First-principles data

DFT (LDA) predicts that layered hexagonal (held flat) AlN with Sc on 25% of the cation sites (clamped to the wurtzite phase's (0001) plane at 0% biaxial strain, one quasi-random Al36Sc12N48 cell) (remark: not checked against measurements) has an energy referenced to the wurtzite film of 236.5 meV per formula unit. a collision-limit estimate on ωB97M(2)//PBE0-D3(BJ) predicts that the gas-phase reaction B(SH)3 → B(SH)2 + SH (remark: not checked against measurements) has a maximum possible log10 k∞ at 200 °C, k∞ in s⁻¹ of -28.7, a maximum possible log10 k∞ at 300 °C, k∞ in s⁻¹ of -20.5 and a maximum possible log10 k∞ at 400 °C, k∞ in s⁻¹ of -14.8. r²SCAN+rVV10 with PBEsol's Born charges and ε∞ predicts that perovskite-type SrTiO3 ((111) film clamped to the lattice of SrRuO3, space group Cc, pseudocubic axes a ≤ b ≤ c, single domain at 0 K and fixed strain) (remark: this method missed its lab check; functionals disagree over twofold along one direction; functionals disagree on whether it's polar; the cell is polar, so this may be a frozen ferroelectric's response; omits the quantum motion that keeps real SrTiO3 non-polar) has a smallest principal component of the static permittivity tensor of 240, an intermediate principal value of the static permittivity tensor of 620 and a largest eigenvalue of the static dielectric tensor of 640. r²SCAN + one-dimensional multiphonon theory with HSE06 coupling gives S_N in beta-Si3N4 in P6_3/m (N site, CN = 3 (Si), d_avg = 1.73 Å, M = 1 μB (q = 0), 0 μB (q = -1)) (remark: one charge is never the lowest (negative U); from an extrapolated curve; other routes probably dominate; such values missed their lab check badly, and real capture can be far faster) a direct multiphonon hole capture cross-section at room temperature, charge state -1 of 5.7e-20 cm². RPBE//r²SCAN+rVV10 gives the reaction N (adatom) + As (top layer) → N (top layer) + As (adatom) (an adatom's exchange into the top layer) on clean InAs(110) (1.57 nm² cell) (remark: not checked against measurements) a reaction barrier starting from an intermediate, E_act of 0.90 eV and a reverse activation energy from an intermediate of 1.06 eV. RPBE + defect scattering theory predicts that interstitial O in Au in Fm-3m has a residual resistivity per atomic percent in the dilute limit of 6.45 μΩ cm per at.%. ωB97M(2)//PBE0-D3(BJ) gives the gas-phase reaction [MnI2]2 → 2 MnI2 (remark: not checked against measurements; a ground state's spin is unsure) an enthalpy of dissociation at 298 K of 147.8 kJ mol⁻¹. r²SCAN+rVV10 predicts that a free-standing (111) film of 3 cation layers cut from polar orthorhombic (Pca21) Hf0.5Zr0.5O2 (polar axis c, Hf and Zr in alternate planes, 1×2 cell, with 1 × (O²⁻ added on the positive face and O²⁻ taken off on the negative face) per 91 Å² cell) (remark: the same calculation in HSE06 missed its lab check; the k-mesh can miss a band edge) has an ionization energy (IE) from the bulk VBM at the face with positive polarization charge of 7.32 eV and an IP (bulk VBM, P⁻ surface) of 7.16 eV. RPBE//r²SCAN+rVV10 predicts that the reaction O(g) → O(surface) on O-covered Cu(111) at a coverage of 18.2 O atoms/nm², starting from the clean surface (0.66 nm² surface cell) (remark: r2SCAN+rVV10 missed its lab check; a rebuilt layer, which a real surface needn't reach; r2SCAN+rVV10's magnetism here may be an artefact) has a mean reaction energy between zero coverage and this coverage of -3.78 eV. r²SCAN with semicore states gives an O atom (bonded to 3 In at 2.06 to 2.18 Å) in glassy In2O3 (pristine structure from quench run 3) (remark: such values missed their lab check; a learned potential made the glass) a C_Q(¹⁷O) of 2.89 MHz. ωB97M-V//ωB97X-D3(BJ) gives S⁻ formation from gaseous COS by electron-induced ion-pair dissociation, leaving CO⁺ (remark: not checked against measurements) a thermodynamic threshold (T = 0 K) of 15.29 eV. r²SCAN-D4//ωB97X-D3(BJ) gives Br⁻ formation from gaseous CBrI2 by electron-induced ion-pair dissociation, leaving CI2⁺ (remark: not checked against measurements) a thermodynamic threshold (T = 0 K) of 7.21 eV.